Simulation summary

At the r2SCAN+rVV10 level, the reaction In-O + HCl → In-Cl + H-O of one molecule with one In-O bond in In$_{2}$O$_{3}$ (amorphous) (at one 2.24 Å bond picked as typical, with the attacked In bonded to 6 O, and the leaving O to 4 In at angles of 90°, 110° and 167° to the bond, in the product) (remark: a learned potential made the glass; other bonds change too; the molecule falls apart with no barrier) shows a distance from the attacked In to the leaving O of 3.33 Å, a distance from the attacked In to the molecule's Cl of 2.43 Å, a distance from the molecule's Cl to the transferred H of 2.00 Å and a distance from the leaving O to the transferred H of 0.97 Å.